Simulation summary

formula  symmetry  functional  bulk modulus B<sub>0</sub> [GPa]
Pd<sub>3</sub>MgSr<sub>3</sub>  Cmcm  PET-MAD-S 1.6 (machine-learned potential)  47